Calculated properties

rhombohedral Sr2BiIrO6 (R-3, rhombohedral) by r2SCAN -> abs(m_spin) on Ir (SOC) 0.61 μ_B